## UNbB$_{4}$ [P6/mmm]
r²SCAN results
permittivity at 633 nm (ε1): -0.40
permittivity at 633 nm (ε2): 28

## Cs$_{2}$KGdF$_{6}$ [I4/m]
r²SCAN results
electron density of states mass: 31 m_e
effective density of conduction states at 300 K: 4.3e+21 per cm³
distance to the next conduction band of its spin: 0.15 eV
distance to the conduction bottom of the other spin: 0.22 eV
hole mass: 23 m_e
hole density of states mass: 25 m_e